Computed values

* PtSSe-on-PtSe$_2$ bilayer, with the PtSSe layer ordered S-Pt-Se upward, going from AbC AcB to AbC BaC stacking by sliding, sites lettered from the bottom, anions in capitals, strained to a common lattice: LDA (remark: not checked against measurements) peak interlayer shear stress (AbC BaC start) 874 MPa
* parallel WSi$_2$N$_4$ bilayer sliding from AbBcBbA BcCaCcB to AbBcBbA CaAbAaC stacking, at +4% biaxial strain, sites lettered from the bottom, anions in capitals: r2SCAN+rVV10 (remark: not checked against measurements) ideal interlayer shear strength 640 MPa, 2D elastic stiffness c$_{11}$ (single layer) 461.5 N/m, 2D elastic stiffness c$_{12}$ (single layer) 96.3 N/m
* a parallel bilayer of WS2 sliding from AbA BcB to AbA CaC stacking, under a vertical pressure of 8 GPa, sites lettered from the bottom, anions in capitals: rev-vdW-DF2 (remark: not checked against measurements) ideal interlayer shear strength 1861 MPa
* a parallel bilayer of CdCl2 on GaSe sliding from AbbA BcA to AbbA CaB stacking, sites lettered from the bottom, anions in capitals, strained to a common lattice: LDA (remark: not checked against measurements) peak interlayer shear stress (out of AbbA CaB stacking) 255 MPa